When NH₄HPI₃ [P-1, No. 2] is calculated with DFT (r2SCAN), the net moment is 0.00 μB per atom.
We ran HSEsol on CsCu2As [Fd-3m] and found that its net moment is 0.00 μB per atom.
We ran DFT (r2SCAN) on CaEuBeO₃ [C2/m, No. 12] (remark: the magnetic order is undecided) and found that its net moment is 1.17 μB per atom.
We ran DFT (r2SCAN) on silver niobate [I4/mcm, No. 140] and found that its net moment is 0.00 μB per atom.
We ran DFT (r2SCAN) on Ta₃B₄C [R-3m, No. 166] and found that its net moment is 0.00 μB per atom.
When NiMnO₂(OH)₂ [P-3m1, No. 164] is calculated with r²SCAN+rVV10 (remark: the magnetic order is undecided), the net moment is 0.04 μB per atom.
We ran r²SCAN+rVV10 on Rb₃Ni₆S₈ [Amm2, No. 38] (remark: the magnetic order is undecided) and found that its net moment is 0.05 μB per atom.
We ran DFT (r2SCAN) on Ba2IrO4 [I4/mmm] (remark: the magnetic order is undecided) and found that its net moment is 0.12 μB per atom.